Computed values

compound & space group & functional & remark & result \\
\hline
BaSrAl4O8 & P-31m & r2SCAN & - & volume 13.6 Å³/atom \\
AgRb$_3$Br$_2$ & No. 139 & PBEsol & without LO-TO splitting & top optical phonon 82 cm-1 \\
ordered Ba$_{0.5}$Sr$_{0.5}$BiBS$_4$ & No. 8 & PBEsol & doubtful & mean electron mass 0.51 m_e \\
Nb$_2$TaMoC$_2$ & No. 156 & PBEsol & - & lowest optical phonon at the zone centre (negative if imaginary) 79.68 cm⁻¹; resistivity from phonons at 300 K (in the basal plane) 22.74 μΩ cm; resistivity from phonons at 300 K (along c) 21.76 μΩ cm; electron-phonon coupling constant λ 0.345; electrons' mean free path at 300 K 8.037 nm \\